DFT results

Formula & Space group & Case & Functional & Lowest Γ-point phonon frequency excluding acoustic modes (imaginary reported as negative) [cm⁻¹] \\
\hline
Ge$_{2}$Si & I$\bar{4}$m2, No. 119 & (110) biaxial strain, ε$_{∥}$ = +2%, ε$_{⊥}$ = 0 & GFN1-xTB (tight binding) & 72.43 \\
Pt$_{3}$Ni$_{3}$As$_{2}$ & P$\bar{4}$m2, No. 115 & - & PET-OMat-S (machine-learned potential) & -39.19 \\
TiNb$_{2}$TaC$_{4}$ & P2/m, No. 10 & +3.6% uniaxial deformation along [010] & DFT (r2SCAN) & 109.7 \\
Sn$_{2}$HfGeP$_{4}$ & Cm, No. 8 & - & PET-OMAD-S (machine-learned potential) & -61.90 \\
GaAl$_{2}$NAs$_{2}$ & P3m1, No. 156 & - & PET-MAD-S 1.6 (machine-learned potential) & 63.65 \\
AlBP$_{2}$ & P$\bar{6}$m2, No. 187 & - & PBE+D3(BJ) & -244.7 \\
MgBrI & P3m1 & +1.6% uniaxial strain along [11-20], other dimensions held & PET-MAD-S 1.6+D3(BJ) (machine-learned potential) & 79.11 \\
Fe$_{5}$Co$_{3}$Ni$_{2}$ & Cmmm, No. 65 & - & SevenNet-l3i5 (machine-learned potential) & 105.8 \\
Pb$_{3}$HgS$_{4}$ & R$\bar{3}$m, No. 166 & - & PET-OMat-S (machine-learned potential) & 15.70 \\
YScAlN3 & P3m1 & +1.5% biaxial strain in the (0001) plane & MACE-MPA-0 (machine-learned potential) & 127.4 \\
CdSnPAs & R3m, No. 160 & - & PET-OMat-S (machine-learned potential) & 46.12 \\
PtNi$_{2}$ & P$\bar{3}$m1, No. 164 & - & EAM (force field) & 82.01 \\
Mg$_{2}$SiO$_{4}$ & P$\bar{3}$m1, No. 164 & +2% uniaxial deformation along [0001] & MACE-MPA-0 (machine-learned potential) & 132.6 \\
ZrHfO$_{4}$ & P$\bar{4}$m2, No. 115 & 3 GPa & PET-OMAD-S (machine-learned potential) & 113.0 \\
BaSrCaMgSn$_{2}$O$_{8}$ & P3m1, No. 156 & - & MACE-MPA-0 (machine-learned potential) & -178.4 \\
AgCuAl3 & Cm & - & PET-OMAD-S (machine-learned potential) & 85.53 \\
Be3ZnO4 & Amm2 & +1.5% uniaxial strain along [010] & DFT (PBE) & 115.6 \\
SnSiO$_{4}$ & Cmmm, No. 65 & (010) biaxial strain, ε = -1% & DFT (PBEsol) & 114.3 \\
MoTe$_{2}$ & - & free-standing 2D crystal, uniaxial Δa/a$_{0}$ = +4.8%, with a the shortest lattice vector & DFT (r2SCAN) & 115.0 \\
WNb$_{6}$ & Fmmm, No. 69 & - & PET-OMat-S (machine-learned potential) & 29.63 \\
Co$_{4}$Ag & C2, No. 5 & - & PET-OMat-S (machine-learned potential) & 63.07 \\
Na$_{4}$LiF$_{5}$ & I4/mmm, No. 139 & - & PET-MAD-S 1.6 (machine-learned potential) & -154.9 \\
PbSeO$_{3}$ & P2$_{1}$/m, No. 11 & (001) biaxial strain, ε = -0.8% & rVV10 & 50.85 \\
In2Ga2AlSb5 & R3m & +1.5% biaxial strain in the (0001) plane, other dimensions held & DFT (r2SCAN) & 29.39 \\